Calculated properties

- Ti2MnPt2CoAl2 in C222, C222 order: GGA-PBEsol energy of formation -0.7 eV per atom
- Zr2CrMnFe2 in Cmcm: PET-OMat-S (machine-learned potential) energy of formation -0.2 eV per atom
- NbMo2Si3C6 in P3m1: r²SCAN energy of formation 0.0 eV per atom
- WRu2Co in Pmm2: LDA (remark: doubtful: it includes the strain energy of another functional's geometry) energy of formation 0.0 eV per atom